First-principles data

ferroelectric orthorhombic hafnium oxide, Vac<sub>O</sub>-Sr<sub>Hf</sub> complex, charge +1, spin 1/2, on the O site with 3 Hf at a mean 2.10 Å, about C1 symmetry, nucleus: Hf with 7 O at 2.07 to 2.23 Å, 2.07 Å from the atom with the most spin by DD-PBE0 on HSE06 geometries (remark: this charge is never the stable one; the electron may be partly the host's own; the isotropic part lacks core polarization) => isotropic component of the ¹⁷⁷Hf hyperfine tensor -12.2 MHz, ¹⁷⁷Hf dipolar HFC A<sub>dip</sub> (A∥ = A<sub>iso</sub> + 2A_dip) -0.66 MHz